- dangling bond on a silicon atom with two Si and one O nearest neighbors, in the vicinity of the HfSiO$_{4}$/Si(001) interface, 0.6 Å into the Si from interface 2, the lower (001) face of Si against HfSiO4, total charge 0, reaction: Si• + HCl → Si-Cl + H: r2SCAN+rVV10 (remark: one path at one site in one model; the released atom ends up bonded, not free; an end point may not be fully relaxed; the path dips below its end; not checked against measurements) reaction energy (final less initial state) -0.27 eV